First-principles data

| Compound | Space group | Functional | Result | experiment |
|---|---|---|---|---|
| magnesium metaphosphate | C2/c, monoclinic | HSE06 | theoretical direct band gap 7.89 eV; mass density 2.95 g cm⁻³; energy relative to the most stable decomposition products -33 meV atom⁻¹ | MgP2O6 (amorphous): density = 2.43 g/cm³ (melt-quenched glass) |
| LaIn7Ga24O48 | Cm, monoclinic | B3LYP | total magnetic moment per atom 0.0 μ_B/atom | - |